NaAl(CN₂)₂ (001) in Pbcn by r²SCAN -> ionization potential 6.08 eV
CdGa₂SiAs₄ (102) in I4̄2m by r2SCAN+rVV10 -> ionization potential 5.25 eV
AgCd₂AlS₄ (101) in I4̄2m by r²SCAN -> ionization potential 6.02 eV
MgAl₂SiP₄ (010) in Pmn2₁ by r2SCAN+rVV10 -> ionization potential 5.81 eV
ZnAlNOF₆ (101) in Pnma by r2SCAN+rVV10 -> ionization potential 7.70 eV
InGaTeO₆ (110) in P4₂nm by r²SCAN -> ionization potential 7.19 eV
ThS₂ (thorium disulfide) in P3̄m1, (0001)-oriented surface by r2SCAN+rVV10 -> ionization potential 7.11 eV
YbTa₂O₆ (201) in Pnma by r²SCAN -> ionization potential 2.69 eV
La₂MgO₄ (111) in Pbcm by r²SCAN -> ionization potential 5.06 eV
RaPo (101̄0) in P6₃/mmc by r²SCAN -> ionization potential 4.31 eV
Tl2Ca2O5 in Cmcm, (130) surface by r²SCAN -> ionization potential 5.00 eV
Sc₆O₄Se₅ (100) in C2/m by r2SCAN+rVV10 -> ionization potential 5.34 eV
BiIr₃S₆ (0001) in P3̄1c by r²SCAN -> ionization potential 4.06 eV
AuSi₂P₃ (110) in Cmc2₁ by r²SCAN -> ionization potential 5.55 eV
TeO₂ (tellurium dioxide) in Pbcn, (110)-oriented surface by r²SCAN -> ionization potential 6.16 eV
LaCuO₃ (012) in Ibca by r2SCAN+U -> ionization potential 5.07 eV
BaNiO₃ (barium nickelate) in P6₃cm, (112̄0)-oriented surface, spin-restricted by r²SCAN -> ionization potential 3.89 eV
LuBO₃ (lutetium borate) in C2/c, (301̄)-oriented surface by r²SCAN -> ionization potential 6.47 eV
InSiS3 in P-31m, (0001) surface by r2SCAN+rVV10 -> ionization potential 6.54 eV
BeAl₂Se₄ (111) in Fd3̄m by r²SCAN -> ionization potential 5.48 eV
As2TeSe2 in R-3m, (0001) surface by r2SCAN+rVV10 -> ionization potential 5.52 eV
thoreaulite (SnTa₂O₆), (100)-oriented surface by r²SCAN -> ionization potential 5.40 eV
ZnBeTe₂ (010) in Pna2₁ by r2SCAN+rVV10 -> ionization potential 5.44 eV
FeAlN₂ (118) in P4̄m2 by r²SCAN -> ionization potential 4.52 eV
PbMoO₄ (lead molybdate) in I4₁/amd, (100)-oriented surface by r²SCAN -> ionization potential 7.42 eV
BaYAlTiO₆ (010) in Pc by r²SCAN -> ionization potential 5.67 eV
Cs2HgZn2SnTe6 in C2/c, (001) surface by r2SCAN+rVV10 -> ionization potential 4.31 eV
Pb₂HfSe₄ (010) in Pbam by r2SCAN+rVV10 -> ionization potential 5.03 eV
Rb₂WO₃(SeO₃) in Pnma, (001)-oriented surface by r²SCAN -> ionization potential 5.87 eV
BaLa₂GeSe₂ (011̄2) in P3̄m1 by r²SCAN -> ionization potential 3.21 eV
Be₂GeO₄ (210) in Pnma by r²SCAN -> ionization potential 7.80 eV
BeSi₂CN₂ (001) in I4̄m2 by r2SCAN+rVV10 -> ionization potential 4.58 eV